## NiPtGeSi [Pmn2$_1$], +3% uniaxial strain parallel to [010]
MACE-MPA-0 (machine-learned potential) results
elastic strain energy: 3.888 meV per atom
tension-positive uniaxial stress: 2.841 GPa